We ran r2SCAN+rVV10 on KO6OsW (Ima2, #46) and found that its density is 6.34 g/cm^3, its E_hull (compound itself excluded from the hull) is 33 meV/atom and its cohesion energy is 5.78 eV per atom.
When FePd3 (P63/mmc) is calculated with DFT (r2SCAN), the density is 10.81 g/cm^3, the E_hull (compound itself excluded from the hull) is 6 meV/atom, the cohesion energy is 4.39 eV per atom and the density of states at the Fermi level is 0.48 per eV per atom.